DFT results

When K2Ba2Pt (space group P63/mmc) is calculated with r²SCAN, the net spin moment is 0.00 μB/atom.
We ran r²SCAN+rVV10 on CaLaIr4Be4 (space group P4/mmm) and found that its net spin moment is 0.00 μB/atom.
We ran r²SCAN on MgInPb2 (space group P4/mmm) and found that its net spin moment is 0.00 μB/atom.
We ran r²SCAN on GdNiH3 (space group Cmcm) and found that its net spin moment is 1.58 μB/atom.
We ran r²SCAN on ScTeCl (space group Pmmn) and found that its net spin moment is 0.00 μB/atom.
We ran r²SCAN on TbRu2P2 (space group I4/mmm) (remark: 4f moments left out) and found that its net spin moment is 0.00 μB/atom.
We ran r²SCAN+rVV10 on Cu2Ag7AuAlO2 (space group P3m1) and found that its net spin moment is 0.00 μB/atom.
We ran r²SCAN+U on layered perovskite potassium tetrafluoronickelate(II) and found that its net spin moment is 0.00 μB/atom.
We ran r²SCAN on K2CaMgF6 (space group Fm-3m) and found that its net spin moment is 0.00 μB/atom.
We ran r²SCAN on BaGaF (space group Cmcm) and found that its net spin moment is 0.00 μB/atom.
We ran r²SCAN+rVV10 on Cs2Pb2O3 (space group R3m) and found that its net spin moment is 0.00 μB/atom.
When YbRu2Ge2 (space group I4/mmm) is calculated with r²SCAN, the net spin moment is 0.00 μB/atom.
We ran r²SCAN on Mg2PdZn (space group Fm-3m) and found that its net spin moment is 0.00 μB/atom.
When H3B3O3 (space group R3) is calculated with r²SCAN+rVV10, the net spin moment is 0.00 μB/atom.
We ran r²SCAN+rVV10 on TlPbLaCl6 (space group P-6) and found that its net spin moment is 0.00 μB/atom.
We ran r²SCAN on K2CdSiS4 (space group I-4) and found that its net spin moment is 0.00 μB/atom.
When CaB2O4 (space group C2) is calculated with r²SCAN+rVV10, the net spin moment is 0.00 μB/atom.
We ran r²SCAN+rVV10 on PbPtF6 (space group R-3m) and found that its net spin moment is 0.00 μB/atom.
We ran r²SCAN+rVV10 on SrOsPH (space group P4/nmm) and found that its net spin moment is 0.00 μB/atom.
We ran r²SCAN on ordered W0.8Mo0.2 (space group I4/m) and found that its net spin moment is 0.00 μB/atom.
We ran r²SCAN+rVV10 on Mg3MnSe4 (space group P-43m) and found that its net spin moment is 0.00 μB/atom.
When CsGeVO4 (space group P3m1) is calculated with r²SCAN+rVV10, the net spin moment is 0.00 μB/atom.
We ran r²SCAN on RhPdBe2 (space group Fm-3m) and found that its net spin moment is 0.00 μB/atom.
We ran r²SCAN on barium metaphosphate (BaP2O6) (space group P1) and found that its net spin moment is 0.00 μB/atom.